When gupeiite (triiron silicide) (on the lattice of Fe3Ga) is calculated with AM05, the electronic density of states near the Fermi level (within about 0.2 eV) is 0.750 states/eV per atom, the average Fermi velocity is 2.755 10⁵ m/s, the spin polarization near the Fermi level is -24.71 % and the highest spin moment of any atom is 2.560 μB. Experimentally, unstrained Fe3Si (D03, Fm-3m) has an ordered moment of 2.3 μB (for Fe, B site, approximate, neutron diffraction).

When Cd₅SeTe₄ (I4/mmm) (-1% uniaxial strain along [110]) is calculated with DFT-LDA, the electronic density of states near the Fermi level (within about 0.2 eV) is 0.429 states/eV per atom.

We ran revTPSS on HfWC2 (Pmm2) (on the lattice of TaWC2) and found that its electronic density of states near the Fermi level (within about 0.2 eV) is 0.709 states/eV per atom and its average Fermi velocity is 3.226 10⁵ m/s.

When ruthenium (Fm3̄m) is calculated with DFT (PBEsol), the electronic density of states near the Fermi level (within about 0.2 eV) is 1.102 states/eV per atom and the average Fermi velocity is 6.667 10⁵ m/s.